Computed values

GeSe3 (Pna21, no. 33) / r²SCAN+rVV10 / volume 28 Å³/atom